Relaxed structures from a DFT study of Cr on Ge's site at the 30° Shockley partial in Ge (Fd-3m)

They can include metastable forms and reference structures, such as a clean host or a free molecule. Learned potentials proposed many of the starting structures, and made any amorphous part.

The defect in the dipole's cell (CrGe575, net moment 2 μB), relaxed in r2SCAN:
576
Lattice="21.4749 -19.7064 0.976 20.3655 19.7064 -0.8394 0 0 16.0607" pbc="T T T"
Ge 12.514 9.423 -0.333
Ge 28.772 10.25 -0.282
Ge 17.224 6.144 -0.164
Ge 26.494 6.957 -0.194
Ge 26.472 9.408 -0.201
Ge 14.854 10.235 -0.212
Ge 14.883 12.705 -0.184
Ge 21.942 2.857 -0.06
Ge 17.278 3.686 -0.098
Ge 24.245 3.682 -0.09
Ge 24.188 6.136 -0.141
Ge 19.546 6.958 -0.137
Ge 19.526 9.416 -0.149
Ge 21.846 10.233 -0.147
Ge 21.854 12.692 -0.114
Ge 17.222 13.516 -0.12
Ge 24.169 13.513 -0.144
Ge 24.206 15.97 -0.074
Ge 17.286 15.978 -0.037
Ge 19.625 16.809 -0.019
Ge 15.197 0.404 0.069
Ge 12.932 -0.429 0.152
Ge 12.968 -2.901 0.284
Ge 29.34 -6.959 0.431
Ge 10.747 -6.304 0.458
Ge 31.676 -6.096 0.548
Ge 10.739 -3.897 0.458
Ge 31.758 -3.599 0.521
Ge 8.41 -7.024 0.583
Ge 6.141 -2.894 0.701
Ge 34.099 -2.84 0.926
Ge 6.202 -0.409 0.876
Ge 3.946 0.431 0.977
Ge 41.295 -0.425 1.113
Ge 39.009 0.418 1.177
Ge 4.232 2.889 1.204
Ge 6.601 3.691 1.282
Ge 34.276 -0.388 1.361
Ge 6.648 6.159 1.369
Ge 34.563 3.765 1.498
Ge 34.585 6.204 1.541
Ge 8.999 6.937 1.585
Ge 11.351 10.264 1.65
Ge 32.259 2.99 1.716
Ge 13.711 6.137 1.748
Ge 29.958 7.006 1.67
Ge 29.943 9.445 1.694
Ge 9.597 -0.653 1.792
Ge 11.432 2.812 1.753
Ge 13.753 3.671 1.83
Ge 27.667 6.148 1.801
Ge 16.04 6.958 1.827
Ge 16.029 9.422 1.81
Ge 25.315 10.225 1.816
Ge 25.314 12.675 1.844
Ge 18.457 2.862 1.934
Ge 25.42 2.854 1.912
Ge 20.77 3.679 1.935
Ge 27.712 3.693 1.853
Ge 20.712 6.136 1.88
Ge 23.026 6.953 1.866
Ge 23.002 9.408 1.856
Ge 18.359 10.237 1.855
Ge 18.377 12.699 1.891
Ge 20.702 13.519 1.904
Ge 23.255 -0.422 2.047
Ge 30.092 -0.409 2.01
Ge 25.559 0.394 1.991
Ge 20.755 15.977 1.982
Ge 23.077 16.808 1.958
Ge 16.284 -0.42 2.13
Ge 11.746 0.384 2.131
Ge 18.585 0.407 2.084
Ge 18.765 -16.816 2.196
Ge 21.087 -15.984 2.173
Ge 21.14 -13.525 2.249
Ge 21.069 -3.691 2.2
Ge 16.419 -2.877 2.221
Ge 23.384 -2.876 2.195
Ge 16.526 -12.688 2.307
Ge 23.466 -12.705 2.264
Ge 16.527 -10.238 2.333
Ge 23.485 -10.243 2.295
Ge 18.838 -9.419 2.292
Ge 25.814 -9.426 2.343
Ge 18.815 -6.964 2.277
Ge 25.806 -6.962 2.315
Ge 14.172 -6.167 2.345
Ge 21.129 -6.147 2.264
Ge 14.126 -3.712 2.29
Ge 28.084 -3.682 2.289
Ge 28.14 -6.146 2.405
Ge 9.58 -3.01 2.431
Ge 30.413 -2.836 2.404
Ge 32.24 0.632 2.357
Ge 30.498 -10.285 2.521
Ge 11.896 -9.463 2.456
Ge 11.881 -7.024 2.479
Ge 32.851 -6.957 2.586
Ge 7.255 -6.218 2.61
Ge 7.276 -3.779 2.654
Ge 35.201 -6.171 2.794
Ge 7.577 0.377 2.801
Ge 35.276 -3.706 2.905
Ge 37.631 -2.897 2.966
Ge 2.831 -0.425 2.978
Ge 0.547 0.418 3.042
Ge 37.899 -0.437 3.181
Ge 35.642 0.402 3.284
Ge 7.799 2.825 3.271
Ge 35.701 2.886 3.454
Ge 10.176 6.08 3.629
Ge 33.429 7.008 3.567
Ge 10.171 3.583 3.687
Ge 31.099 3.878 3.689
Ge 31.092 6.286 3.69
Ge 12.511 6.936 3.729
Ge 12.517 9.42 3.687
Ge 28.789 10.234 3.732
Ge 26.506 6.963 3.817
Ge 26.478 9.415 3.813
Ge 14.854 10.237 3.808
Ge 14.878 12.709 3.842
Ge 14.947 2.854 3.882
Ge 28.87 2.882 3.86
Ge 17.27 3.679 3.919
Ge 24.255 3.677 3.918
Ge 17.216 6.139 3.852
Ge 24.2 6.135 3.869
Ge 19.54 6.956 3.878
Ge 19.525 9.415 3.864
Ge 21.845 10.236 3.866
Ge 21.861 12.695 3.898
Ge 17.217 13.517 3.904
Ge 24.18 13.514 3.869
Ge 24.228 15.973 3.935
Ge 28.908 0.409 3.991
Ge 21.95 2.859 3.951
Ge 17.282 15.978 3.999
Ge 19.614 16.809 4.009
Ge 19.794 -0.415 4.08
Ge 26.641 -0.422 4.059
Ge 15.07 0.402 4.117
Ge 22.094 0.404 4.052
Ge 22.22 -16.816 4.174
Ge 17.636 -15.979 4.229
Ge 24.559 -15.984 4.196
Ge 17.593 -3.696 4.228
Ge 24.565 -3.695 4.23
Ge 19.897 -2.871 4.196
Ge 12.762 -0.455 4.23
Ge 17.674 -13.522 4.296
Ge 24.621 -13.523 4.276
Ge 19.988 -12.7 4.266
Ge 26.96 -12.711 4.342
Ge 19.997 -10.242 4.297
Ge 15.368 -9.424 4.35
Ge 22.317 -9.424 4.299
Ge 15.346 -6.973 4.34
Ge 22.297 -6.965 4.282
Ge 17.652 -6.15 4.286
Ge 24.621 -6.154 4.308
Ge 12.966 -2.903 4.305
Ge 26.885 -2.87 4.267
Ge 13.068 -10.266 4.432
Ge 26.987 -10.241 4.366
Ge 29.335 -6.947 4.447
Ge 29.328 -9.43 4.494
Ge 10.699 -6.175 4.483
Ge 31.676 -6.096 4.547
Ge 10.679 -3.712 4.489
Ge 31.687 -3.602 4.488
Ge 8.406 -7.024 4.6
Ge 6.186 -2.924 4.707
Ge 6.4 -0.457 4.823
Ge 34.08 -2.86 4.889
Ge 4.098 0.41 4.942
Ge 32.309 0.63 4.926
Ge 41.23 -0.425 5.176
Ge 4.255 2.879 5.207
Ge 34.449 -0.425 5.261
Ge 38.944 0.416 5.253
Ge 6.616 3.682 5.277
Ge 6.657 6.153 5.374
Ge 34.584 3.774 5.48
Ge 32.29 2.983 5.598
Ge 34.592 6.211 5.55
Ge 9.002 6.942 5.593
Ge 29.953 7.012 5.736
Ge 29.943 9.45 5.736
Ge 11.346 10.271 5.663
Ge 11.401 2.793 5.784
Ge 13.701 6.123 5.769
Ge 27.661 6.153 5.824
Ge 16.033 6.948 5.845
Ge 16.029 9.414 5.825
Ge 25.314 10.222 5.832
Ge 30.262 -0.373 5.927
Ge 18.46 2.863 5.944
Ge 25.412 2.864 5.938
Ge 13.736 3.651 5.852
Ge 20.772 3.682 5.945
Ge 27.705 3.698 5.864
Ge 20.714 6.138 5.889
Ge 23.027 6.956 5.872
Ge 23.001 9.409 5.867
Ge 18.359 10.23 5.87
Ge 18.383 12.692 5.904
Ge 25.309 12.671 5.865
Ge 20.709 13.515 5.916
Ge 20.769 15.975 5.992
Ge 23.092 16.809 5.965
Ge 16.32 -0.421 6.093
Ge 23.223 -0.42 6.097
Ge 18.61 0.409 6.063
Ge 25.514 0.408 6.062
Ge 18.755 -16.816 6.222
Ge 21.08 -15.982 6.197
Ge 21.064 -3.691 6.217
Ge 16.418 -2.877 6.222
Ge 23.378 -2.874 6.216
Ge 21.135 -13.523 6.269
Ge 16.532 -12.684 6.317
Ge 23.462 -12.699 6.283
Ge 16.528 -10.234 6.347
Ge 23.484 -10.237 6.312
Ge 18.839 -9.418 6.309
Ge 18.813 -6.964 6.297
Ge 25.807 -6.955 6.337
Ge 21.126 -6.148 6.283
Ge 14.128 -3.715 6.308
Ge 28.102 -3.661 6.324
Ge 11.572 0.357 6.255
Ge 11.897 -9.466 6.443
Ge 25.815 -9.422 6.362
Ge 11.885 -7.029 6.441
Ge 14.178 -6.169 6.353
Ge 28.141 -6.132 6.423
Ge 30.438 -2.807 6.413
Ge 30.493 -10.277 6.533
Ge 32.836 -6.948 6.603
Ge 7.248 -6.225 6.632
Ge 9.547 -2.999 6.581
Ge 7.253 -3.788 6.704
Ge 35.182 -6.161 6.816
Ge 35.222 -3.69 6.92
Ge 2.901 -0.423 6.936
Ge 7.391 0.415 6.926
Ge 37.585 -2.887 6.983
Ge 0.615 0.419 7.012
Ge 37.743 -0.417 7.244
Ge 9.527 -0.647 7.256
Ge 7.763 2.849 7.306
Ge 35.439 0.446 7.363
Ge 35.654 2.913 7.477
Ge 10.166 6.088 7.647
Ge 33.432 7.009 7.581
Ge 10.153 3.593 7.708
Ge 31.155 3.695 7.689
Ge 31.139 6.158 7.696
Ge 12.505 6.94 7.744
Ge 12.514 9.424 7.699
Ge 28.772 10.251 7.748
Ge 26.495 6.958 7.837
Ge 26.473 9.408 7.83
Ge 14.854 10.235 7.819
Ge 14.881 12.705 7.847
Ge 14.963 2.853 7.894
Ge 28.866 2.888 7.871
Ge 17.278 3.685 7.932
Ge 24.238 3.696 7.929
Ge 17.225 6.144 7.867
Ge 24.185 6.146 7.883
Ge 19.547 6.957 7.893
Ge 19.527 9.416 7.882
Ge 21.847 10.232 7.883
Ge 21.855 12.691 7.917
Ge 17.221 13.516 7.91
Ge 24.17 13.512 7.887
Ge 26.756 -0.41 8.045
Ge 29.069 0.44 7.95
Ge 21.937 2.862 7.966
Ge 17.285 15.978 7.992
Ge 24.208 15.97 7.957
Ge 19.624 16.809 8.011
Ge 19.738 -0.416 8.106
Ge 15.197 0.404 8.099
Ge 22.036 0.407 8.078
Ge 22.236 -16.815 8.182
Ge 17.613 -15.983 8.249
Ge 24.574 -15.986 8.2
Ge 17.572 -3.694 8.239
Ge 24.561 -3.687 8.247
Ge 19.87 -2.871 8.202
Ge 12.932 -0.43 8.182
Ge 17.662 -13.524 8.314
Ge 24.628 -13.524 8.284
Ge 19.981 -12.703 8.284
Ge 19.996 -10.243 8.313
Ge 22.316 -9.423 8.317
Ge 22.3 -6.963 8.298
Ge 17.64 -6.15 8.303
Ge 24.624 -6.147 8.329
Ge 12.967 -2.901 8.314
Ge 26.886 -2.861 8.288
Ge 26.968 -12.718 8.352
Ge 13.051 -10.249 8.448
Ge 26.988 -10.245 8.383
Ge 15.361 -9.43 8.366
Ge 15.333 -6.979 8.359
Ge 29.324 -9.425 8.51
Ge 29.323 -6.938 8.474
Ge 10.747 -6.304 8.489
Ge 10.738 -3.897 8.488
Ge 31.655 -3.596 8.525
Ge 8.41 -7.024 8.613
Ge 31.662 -6.091 8.569
Ge 6.143 -2.894 8.732
Ge 34.033 -2.838 8.925
Ge 6.204 -0.409 8.908
Ge 3.947 0.431 9.008
Ge 41.294 -0.424 9.145
Ge 39.008 0.417 9.208
Ge 4.233 2.89 9.235
Ge 6.602 3.692 9.313
Ge 34.26 -0.389 9.384
Ge 6.648 6.16 9.401
Ge 34.56 3.765 9.528
Ge 34.584 6.204 9.571
Ge 8.997 6.946 9.614
Ge 32.255 2.993 9.748
Ge 29.957 7.007 9.701
Ge 29.943 9.446 9.724
Ge 11.347 10.272 9.677
Ge 9.598 -0.653 9.823
Ge 11.434 2.811 9.783
Ge 13.712 6.137 9.778
Ge 27.667 6.149 9.834
Ge 16.03 9.423 9.84
Ge 25.315 10.225 9.847
Ge 25.405 2.884 9.935
Ge 13.754 3.671 9.861
Ge 27.709 3.693 9.889
Ge 20.713 6.136 9.91
Ge 16.041 6.958 9.858
Ge 23.026 6.954 9.897
Ge 23.003 9.409 9.887
Ge 18.359 10.236 9.885
Ge 18.377 12.698 9.92
Ge 25.315 12.675 9.875
Ge 20.703 13.517 9.933
Ge 25.531 0.44 10.012
Ge 18.457 2.862 9.964
Ge 20.77 3.679 9.966
Ge 20.756 15.976 10.011
Ge 23.078 16.808 9.988
Ge 23.239 -0.413 10.073
Ge 30.083 -0.404 10.051
Ge 18.583 0.407 10.115
Ge 18.765 -16.816 10.227
Ge 21.087 -15.984 10.204
Ge 21.036 -3.69 10.218
Ge 23.336 -2.868 10.207
Ge 16.284 -0.42 10.16
Ge 11.747 0.384 10.162
Ge 21.14 -13.525 10.28
Ge 16.525 -12.689 10.338
Ge 23.466 -12.705 10.295
Ge 23.483 -10.243 10.328
Ge 18.837 -9.42 10.323
Ge 18.813 -6.965 10.308
Ge 21.126 -6.146 10.296
Ge 14.125 -3.712 10.32
Ge 16.418 -2.877 10.25
Ge 16.526 -10.238 10.363
Ge 25.811 -9.425 10.377
Ge 25.801 -6.961 10.359
Ge 14.172 -6.167 10.376
Ge 28.041 -3.661 10.374
Ge 32.233 0.636 10.384
Ge 30.492 -10.272 10.548
Ge 11.896 -9.463 10.487
Ge 11.881 -7.024 10.509
Ge 28.127 -6.13 10.455
Ge 9.581 -3.01 10.462
Ge 30.383 -2.829 10.459
Ge 32.841 -6.947 10.616
Ge 7.256 -6.219 10.641
Ge 7.277 -3.779 10.686
Ge 35.192 -6.165 10.819
Ge 7.578 0.377 10.832
Ge 35.244 -3.698 10.909
Ge 37.613 -2.897 10.983
Ge 2.831 -0.425 11.008
Ge 0.547 0.418 11.072
Ge 37.891 -0.438 11.21
Ge 35.63 0.397 11.311
Ge 7.801 2.826 11.302
Ge 35.697 2.882 11.482
Ge 33.427 7.006 11.598
Ge 10.172 3.586 11.716
Ge 31.091 3.875 11.722
Ge 10.176 6.083 11.656
Ge 31.089 6.283 11.721
Ge 12.515 9.425 11.715
Ge 12.511 6.94 11.757
Ge 26.506 6.963 11.85
Ge 26.478 9.415 11.844
Ge 14.852 10.241 11.835
Ge 28.789 10.234 11.763
Ge 14.948 2.854 11.913
Ge 28.865 2.867 11.895
Ge 17.217 6.139 11.883
Ge 24.198 6.138 11.902
Ge 19.541 6.955 11.909
Ge 19.525 9.415 11.895
Ge 21.846 10.234 11.898
Ge 14.874 12.714 11.868
Ge 21.861 12.693 11.929
Ge 17.215 13.518 11.931
Ge 24.179 13.513 11.899
Ge 28.891 0.387 12.037
Ge 21.949 2.86 11.983
Ge 17.271 3.678 11.95
Ge 24.252 3.683 11.954
Ge 17.273 15.979 12.017
Ge 24.227 15.973 11.966
Ge 19.609 16.808 12.033
Ge 19.792 -0.414 12.112
Ge 26.599 -0.406 12.055
Ge 15.072 0.401 12.149
Ge 22.091 0.406 12.087
Ge 22.22 -16.815 12.204
Ge 24.56 -15.983 12.227
Ge 24.501 -3.684 12.225
Ge 19.891 -2.871 12.228
Ge 17.633 -15.981 12.258
Ge 17.672 -13.523 12.326
Ge 24.621 -13.521 12.307
Ge 19.987 -12.701 12.297
Ge 19.995 -10.241 12.328
Ge 22.315 -9.422 12.331
Ge 22.299 -6.963 12.316
Ge 17.651 -6.15 12.317
Ge 24.62 -6.141 12.348
Ge 17.589 -3.696 12.259
Ge 12.969 -2.903 12.337
Ge 26.777 -2.83 12.317
Ge 12.764 -0.455 12.261
Ge 26.961 -12.708 12.374
Ge 26.988 -10.237 12.4
Ge 15.367 -9.425 12.381
Ge 15.345 -6.974 12.371
Ge 13.067 -10.268 12.463
Ge 29.326 -9.419 12.526
Ge 29.322 -6.929 12.507
Ge 10.7 -6.175 12.514
Ge 10.681 -3.712 12.521
Ge 31.685 -3.59 12.546
Ge 8.407 -7.024 12.63
Ge 31.669 -6.087 12.579
Ge 6.186 -2.924 12.738
Ge 34.086 -2.859 12.918
Ge 6.4 -0.457 12.853
Ge 4.098 0.41 12.972
Ge 32.295 0.626 12.95
Ge 41.228 -0.425 13.204
Ge 4.255 2.879 13.238
Ge 34.439 -0.425 13.293
Ge 38.941 0.415 13.28
Ge 6.616 3.682 13.307
Ge 6.658 6.153 13.404
Ge 34.582 3.77 13.509
Ge 32.285 2.98 13.629
Ge 34.59 6.208 13.58
Ge 9.003 6.943 13.621
Ge 11.347 10.275 13.692
Ge 11.402 2.794 13.813
Ge 13.7 6.124 13.798
Ge 29.952 7.011 13.768
Ge 29.943 9.449 13.767
Ge 13.736 3.652 13.881
Ge 27.703 3.696 13.895
Ge 20.715 6.136 13.922
Ge 27.661 6.15 13.854
Ge 16.033 6.95 13.874
Ge 23.028 6.953 13.909
Ge 16.027 9.416 13.853
Ge 23.001 9.407 13.901
Ge 18.358 10.231 13.9
Ge 25.313 10.222 13.863
Ge 18.381 12.693 13.932
Ge 25.308 12.671 13.896
Ge 20.707 13.516 13.945
Ge 30.266 -0.423 13.968
Ge 18.462 2.862 13.977
Ge 25.41 2.862 13.971
Ge 20.774 3.68 13.979
Ge 20.764 15.975 14.019
Ge 23.088 16.809 13.993
Ge 16.323 -0.422 14.126
Ge 23.226 -0.422 14.128
Ge 18.613 0.407 14.098
Ge 25.518 0.407 14.091
Ge 21.079 -15.982 14.227
Cr 28.172 -3.59 14.233
Ge 23.371 -2.878 14.247
Ge 18.754 -16.817 14.251
Ge 21.136 -13.522 14.299
Ge 16.53 -12.686 14.347
Ge 23.463 -12.696 14.313
Ge 23.487 -10.233 14.342
Ge 18.838 -9.418 14.34
Ge 18.812 -6.964 14.328
Ge 21.125 -6.146 14.315
Ge 14.132 -3.715 14.341
Ge 21.059 -3.69 14.252
Ge 16.423 -2.878 14.259
Ge 11.572 0.358 14.285
Ge 16.527 -10.235 14.378
Ge 25.817 -9.408 14.392
Ge 25.842 -6.936 14.369
Ge 14.178 -6.169 14.384
Ge 11.897 -9.467 14.474
Ge 11.886 -7.03 14.472
Ge 28.164 -6.054 14.494
Ge 30.494 -10.277 14.559
Ge 32.837 -6.945 14.631
Ge 9.548 -2.999 14.611
Ge 30.503 -2.86 14.554
Ge 7.248 -6.225 14.662
Ge 7.253 -3.788 14.734
Ge 35.184 -6.16 14.847
Ge 35.234 -3.689 14.949
Ge 37.593 -2.887 15.01
Ge 2.9 -0.423 14.965
Ge 0.614 0.419 15.041
Ge 7.391 0.415 14.956
Ge 9.527 -0.647 15.286
Ge 37.742 -0.418 15.273
Ge 7.764 2.849 15.335
Ge 35.438 0.447 15.392
Ge 35.654 2.912 15.506
Ge 33.432 7.008 15.611
Ge 10.153 3.593 15.737
Ge 31.154 3.692 15.72
Ge 10.166 6.087 15.675
Ge 31.139 6.156 15.726
Ge 12.506 6.94 15.774
Ge 14.963 2.853 15.925
Ge 28.867 2.879 15.897
Ge 29.067 0.43 15.973
Ge 26.767 -0.45 16.062
Ge 19.745 -0.417 16.141
Ge 22.045 0.401 16.112
Ge 22.235 -16.815 16.212
Ge 24.573 -15.985 16.23
Ge 19.885 -2.873 16.246
Ge 26.932 -2.922 16.241
Ge 17.613 -15.983 16.279
Ge 17.662 -13.524 16.343
Ge 24.628 -13.524 16.314
Ge 19.981 -12.702 16.314
Ge 19.997 -10.243 16.342
Ge 22.317 -9.422 16.346
Ge 22.304 -6.962 16.327
Ge 17.64 -6.15 16.334
Ge 24.627 -6.142 16.347
Ge 17.582 -3.694 16.277
Ge 24.584 -3.682 16.272
Ge 26.968 -12.716 16.381
Ge 26.992 -10.242 16.409
Ge 15.361 -9.43 16.397
Ge 15.334 -6.978 16.389
Ge 13.051 -10.25 16.478
Ge 29.334 -9.439 16.545
